Formula	Space group	Theory	p-type Fermi surface complexity factor calculated with the HSE06 hybrid functional	Smallest eigenvalue of the HSE06 hole effective mass tensor [m_0]	Maximum effective mass of holes over all directions with the HSE06 hybrid functional [m_0]	Minimum vertical separation between the two highest valence bands near the VBM (HSE06) [eV]	Assured valence-band Fermi surface complexity factor Nv*K* from HSE06	Assured m*_DOS,h (HSE06) [m_0]
wurtzite OZn	P63mc	DFT-HSE06	1.2	1.83	2.62	0.02	1.2	2.36